1. Sr2PtCoSi2 [P-4m2, #115]: PBEsol bulk modulus 36 GPa
2. BaLaAu2Sn2 [P-3m1], +1.5% uniaxial strain along [0001], other dimensions held: r²SCAN density of states within about 0.2 eV of the Fermi level 0.646 states/eV per atom, energy relative to the unstrained cell 1.304 meV/atom, uniaxial stress, positive in tension 0.789 GPa
3. SiGe7 [P-4m2, #115], uniaxial strain ∥ [110]: -1%: r²SCAN volume 22.3 Å³/atom
4. TlSe3Cl [R3m, #160]: PBEsol formation energy -0.06 eV/atom